With r²SCAN, we obtain for SnZnNb₄C₂ (P-6m2, #187) an absorption of a small sphere in water (400 to 700 nm) of 14 μm²/μm³ and an absorption of a small sphere in water (700 to 1350 nm) of 5.1 μm²/μm³.
Calculations on Rh₅Sc₂Ge (Pbam, #55) with r²SCAN yield an absorption of a small sphere in water (400 to 700 nm) of 11 μm²/μm³ and an absorption of a small sphere in water (700 to 1350 nm) of 5.8 μm²/μm³.
Calculations on Ge4Te2SeS (Fmm2) with r2SCAN+rVV10 yield an absorption of a small sphere in water (400 to 700 nm) of 9.2 μm²/μm³ and an absorption of a small sphere in water (700 to 1350 nm) of 1.6 μm²/μm³.
Calculations on Ga₉Ni₂Y₃ (Immm, #71) with r²SCAN yield an absorption of a small sphere in water (400 to 700 nm) of 12 μm²/μm³ and an absorption of a small sphere in water (700 to 1350 nm) of 4.5 μm²/μm³.
With r²SCAN, we obtain for PdRu₂La₅ (I4/mcm, #140) an absorption of a small sphere in water (400 to 700 nm) of 14 μm²/μm³ and an absorption of a small sphere in water (700 to 1350 nm) of 4.3 μm²/μm³.
With r²SCAN, we obtain for Hf3TiRh2 (P4mm) an absorption of a small sphere in water (400 to 700 nm) of 13 μm²/μm³ and an absorption of a small sphere in water (700 to 1350 nm) of 5.1 μm²/μm³.
With r²SCAN, we obtain for MgZrP (P4/nmm) an absorption of a small sphere in water (400 to 700 nm) of 7.7 μm²/μm³ and an absorption of a small sphere in water (700 to 1350 nm) of 5.2 μm²/μm³.
With r²SCAN, we obtain for Zn₂₄Sc₅ (I-43m, #217) an absorption of a small sphere in water (400 to 700 nm) of 12 μm²/μm³ and an absorption of a small sphere in water (700 to 1350 nm) of 3.9 μm²/μm³.
Calculations on Ag2Ga3Al3 (C2/m) with r²SCAN yield an absorption of a small sphere in water (400 to 700 nm) of 5.7 μm²/μm³ and an absorption of a small sphere in water (700 to 1350 nm) of 1.6 μm²/μm³.
With r2SCAN+rVV10, we obtain for AgCu₃Ba₂Sb₄ (P-4m2, #115) an absorption of a small sphere in water (400 to 700 nm) of 12 μm²/μm³ and an absorption of a small sphere in water (700 to 1350 nm) of 11 μm²/μm³.
With r²SCAN, we obtain for Pt₄Fe₅ (I4/mmm, #139) an absorption of a small sphere in water (400 to 700 nm) of 12 μm²/μm³ and an absorption of a small sphere in water (700 to 1350 nm) of 4.7 μm²/μm³.
With r²SCAN, we obtain for GaHfPt₂ (Fm-3m, #225) an absorption of a small sphere in water (400 to 700 nm) of 25 μm²/μm³ and an absorption of a small sphere in water (700 to 1350 nm) of 4.1 μm²/μm³.
With r²SCAN, we obtain for In₅Au₆ (Cmmm, #65) an absorption of a small sphere in water (400 to 700 nm) of 11 μm²/μm³ and an absorption of a small sphere in water (700 to 1350 nm) of 1.8 μm²/μm³.
Calculations on Ti₃CSe₃ (P2₁/m, #11) with r²SCAN yield an absorption of a small sphere in water (400 to 700 nm) of 13 μm²/μm³ and an absorption of a small sphere in water (700 to 1350 nm) of 5.9 μm²/μm³.
With r²SCAN, we obtain for AuPtLa₂Ge₄ (Amm2, #38) an absorption of a small sphere in water (400 to 700 nm) of 16 μm²/μm³ and an absorption of a small sphere in water (700 to 1350 nm) of 5.6 μm²/μm³.
With r²SCAN, we obtain for Pt₂AsO₆ (P4₂/mnm, #136) an absorption of a small sphere in water (400 to 700 nm) of 16 μm²/μm³ and an absorption of a small sphere in water (700 to 1350 nm) of 9.4 μm²/μm³.